With DFT (PBE), we obtain for SnGeTe2 (space group Cm, #8) an average distance from Te to its 3 nearest neighbors of 2.971 Å.